Computed values

When NaLiCdTe2 (space group P3m1) is calculated with r2SCAN+rVV10 shifted to the HSE06 gap, the theoretical excess of the optical onset over the energy gap is 0.09 eV, the photon energy at which the direct absorption coefficient reaches 10 μm⁻¹ is 3.15 eV, the linear absorption coefficient (direct transitions, 589 nm) is 2.1 per μm and the ideal solar cell efficiency for a 0.5 μm thick absorber with direct absorption only is 22.4 %. When Sr$_3$Ge$_4$Si$_2$ (space group C2/m, monoclinic) is calculated with DFT-r2SCAN, the V/N is 25 Å^3/atom. When YPdPtSi$_2$ (space group P4/nmm, tetragonal) is calculated with DFT-r2SCAN, the width of the hyperbolic region is 0.00 eV and the average imaginary part of the interband relative permittivity (800–2500 nm) is 26. We ran DFT-r2SCAN on half-Heusler ScNiSb and found that its m$_e$* is 0.77 m_0.